First-principles data

Sr$_6$GeN$_2$ in #12, (010) face, 5.3 Å slab
functional: r²SCAN+D3(BJ)
workfunction: 2.48 eV

ZrSn$_3$S$_5$Se$_3$ in #156, neutral vacancy on the sulfur sublattice (V$_\text{S}$) (site 1 of 5), relative to the pure elements, supercell of 36 atoms
functional: rev-vdW-DF2
remark: doubtful: it includes the strain energy of another functional's geometry
formation energy: 1.46 eV